Simulation summary

Q: What does GGA-PBE give for the (110) surface of TiTaSi4 (space group F222) (4.2 Å film)?
A: The vacuum work function is 4.1 eV.

Q: What does LDA give for a (11-20) slab of Al1 B2 (≈8 Å thick, Al → W substitution at the outermost Al sites)?
A: The vacuum work function is 5.5 eV.

Q: What does r²SCAN give for a (0 0 1) slab of Ag1 Ca1 (space group Cmcm) (slab thickness = 13.7 Å)?
A: The vacuum work function is 3.0 eV.

Q: What does GGA-PBEsol give for a (11-20) slab of As2 Co1 Ni1 (space group P-3m1) (slab thickness = 3.6 Å)?
A: The vacuum work function is 4.8 eV.

Task: estimate the GGA-PBEsol result for a (11-20) slab of Au1 Pd1 (approx. thickness: 7 Å, orientation: {110} (parent cubic basis)).
Answer: vacuum work function 5.0 eV

Task: estimate the GGA-PBEsol result for a (0 1 0) slab of C1 N1 Zr4 (space group Cmmm) (slab thickness = 3.8 Å).
Answer: vacuum work function 3.5 eV

Q: What does GGA-PBEsol give for a (10-10) slab of N1 Ta1 (≈8 Å thick, Ta → W substitution at the outermost Ta sites)?
A: The vacuum work function is 4.6 eV.

Task: estimate the GGA-PBE result for a (10-10) slab of alpha-Na₂MgPb (slab thickness = 17.8 Å).
Answer: vacuum work function 3.3 eV

Task: estimate the AM05 result for a (1 1 0) slab of Lu1 P2 Sc1 (space group P4/mmm) (slab thickness = 5.4 Å) (remark: doubtful).
Answer: vacuum work function 3.9 eV

Task: estimate the RPBE result for a neutral Te-on-Ge antisite in a sheet of GaGeTe (24-atom cell) (remark: doubtful).
Answer: vacuum work function 3.9 eV

Q: What does GGA-PBEsol give for an atomically thin sheet of As2 Br2 Ta1 V1 (remark: doubtful)?
A: The vacuum work function is 3.9 eV.

Q: What does PBE+D3(BJ) give for a Mg substitutional on Sb (Mg_Sb) (5-fold site) in a sheet of Bi1 Sb1 Te3 (site fraction 1/6) (remark: doubtful)?
A: The vacuum work function is 4.2 eV.